Calculated properties

We ran HSE06@PBE on the (100) facet of Ga$_2$AlAs$_3$ [No. 44] (4.1 Å thin film) and found that its EA is 3.3 eV.

When the neutral Al$_{\mathrm{Ga}}$ defect (next to 1 Al and 3 Se) in a sheet of Al$_5$Ga$_3$Te$_4$Se$_4$ (simulation box of 32 atoms) is calculated with DFT-PBE (remark: doubtful), the EA is 3.2 eV.

When the (11$\bar{2}$0) facet of Hg$_2$Mg$_3$S$_4$Se [No. 160] (8.2 Å thin film) is calculated with RPBE, the EA is 3.9 eV.

We ran r2SCAN+D4 on the (010) surface of InGaAl2N4 [Cm] (8.1 Å film) and found that its EA is 3.8 eV.

When the neutral v$_{\mathrm{S}}$ defect (site 1 of 6) in a sheet of arsenic trisulfide (As$_2$S$_3$) (simulation box of 20 atoms) is calculated with vdW-DF-cx, the EA is 3.5 eV.

We ran DFT (LDA) on a 2D form of WSTe [No. 186] (2L) (remark: doubtful) and found that its EA is 3.3 eV.

When a (110) thin film of boron nitride (BN) (roughly 9 Å in thickness, outermost B sites occupied by Al) is calculated with DFT-r2SCAN, the EA is 2.4 eV.

We ran DFT-PBEsol on the (11$\bar{2}$0) facet of InGaSb$_2$ [No. 156] (4.5 Å thin film) and found that its EA is 3.8 eV.

When the (11$\bar{2}$0) facet of Li$_2$TaNbO$_6$ [No. 148] (5.2 Å thin film) is calculated with PBE0@PBE, the EA is 2.4 eV.

We ran DFT-PBEsol on the (110) facet of magnesium metavanadate (MgV$_2$O$_6$) [No. 12] (6.5 Å thin film) and found that its EA is 5.0 eV.

When a (110) film of GaSb (about 9 Å thick) is calculated with HSE06@PBE, the EA is 3.7 eV.

We ran HSE06@PBE on a 2D form of Sb$_2$Se$_2$Te [No. 160] (layer number N = 1) (remark: doubtful) and found that its EA is 4.0 eV.

We ran PBE+D4 on the (110) facet of sodium carbide (NaC) [No. 142] (9.6 Å thin film) and found that its EA is 1.5 eV.

We ran PBE0@PBE on the (100) facet of LaSi$_2$TaO$_8$ [No. 119] (6.9 Å thin film) and found that its EA is 3.0 eV.

We ran DFT-PBEsol on a (110) film of BPC2 (about 11 Å thick ({112} on the underlying tetragonal axes)) and found that its EA is 4.7 eV.

We ran optB88-vdW on the (110) surface of BaSrO2 [P4/mmm] (5.4 Å film) and found that its EA is 1.6 eV.

When the (11$\bar{2}$0) facet of Zn$_2$STe [No. 156] (6.1 Å thin film) is calculated with HSE06@PBE, the EA is 3.2 eV.

We ran DFT-PBE on the (100) facet of magnesium antimonate (MgSb$_2$O$_6$) [No. 136] (9.4 Å thin film) and found that its EA is 6.3 eV.

When the (001) surface of zabuyelite (Li2CO3) [C2/c] (8.7 Å film) is calculated with DFT-PBE, the EA is 1.0 eV.

When a 2D form of WSSe [No. 8] (2L) is calculated with DFT (LDA) (remark: doubtful), the EA is 4.1 eV.

When a sheet of WMo2S6 [Cm] (4 layers) is calculated with r2SCAN+D3(BJ) (remark: doubtful), the EA is 4.4 eV.

When the (010) surface of Ga2AlP2As [Cm] (5.9 Å film) is calculated with DFT-PBE, the EA is 5.0 eV.

When the S$_{\mathrm{Se}}$ defect (6-fold site) in a sheet of Sb$_4$Se$_3$Te$_3$ (1 of 6 replaced) is calculated with revTPSS, the EA is 4.6 eV.

We ran PBE+D3(BJ) on the (110) facet of B2 cesium bromide (6.0 Å thin film) and found that its EA is 1.2 eV.

We ran DFT-r2SCAN on a 2D form of sodium tetrachlorobismuthate (NaBiCl$_4$) [No. 12] (layer number N = 1) and found that its EA is 4.7 eV.

We ran DFT (LDA) on the (001) facet of Ga$_2$Al$_2$GeO$_8$ [No. 12] (22.9 Å thin film) and found that its EA is 5.6 eV.

We ran DFT-PBEsol on the (11$\bar{2}$0) facet of La$_2$YLuO$_6$ [No. 156] (7.6 Å thin film) and found that its EA is 1.3 eV.

We ran DFT-PBE on the (11$\bar{2}$0) facet of Zn$_4$SSe$_2$Te [No. 156] (10.2 Å thin film) and found that its EA is 3.8 eV.

When a sheet of Bi3SbSe3Te3 is calculated with DFT-r2SCAN (remark: doubtful), the EA is 4.8 eV.

We ran HSE06@PBE on the (11$\bar{2}$0) facet of MgCdSTe [No. 156] (4.3 Å thin film) and found that its EA is 3.1 eV.

We ran DFT-PBEsol on the (11-20) surface of InGaZnO4 [R3m] (6.6 Å film) and found that its EA is 4.7 eV.

We ran HSE06@PBE on a sheet of α-PtO2 [P-3m1] (3 layers) and found that its EA is 5.1 eV.